Cd2Mg2Se5TeZn2 (Pm, No. 6) / PET-OMat-S (machine-learned potential) / polycrystalline shear modulus in the Voigt-Reuss-Hill approximation: 16.90 GPa / E_VRH: 44.98 GPa / maximum zone-centre vibrational frequency of the computational cell: 294.0 1/cm / energy of mixing ΔE_mix (reference states: MgCdZnTe3 and MgCdZnSe3, both in space group R3m): 29.30 meV atom⁻¹ / Hill-averaged Poisson ratio: 0.331 / longitudinal sound speed in the polycrystalline material: 3.817 km/s
CdZnSeTe (P3m1), -4.5% biaxial strain in the (0001) plane, other dimensions held / DFT (LDA) / computed smallest valence-to-conduction band gap at the same k-point: 0.178 eV
Au2AsPSe8 (P1) / r²SCAN+D3(BJ) / V/N: 29.0 A^3/atom
LaV2Si2C (P4/mmm) / DFT (r2SCAN) / bulk modulus B: 154 GPa